First-principles data

## 2H-ZnSe, uniaxial strain ∥ [0001]: +1%
PBE+D3 results
calculated direct band gap: 1.377 eV
experiment: unstrained ZnSe (wurtzite, P63mc): band gap 2.8 eV (0 K, direct)